Calculated properties

According to PBE0, B₅P₃As₂ (R3m) ((0001)-plane biaxial strain: +3%) has a calculated direct band gap of 3.843 eV.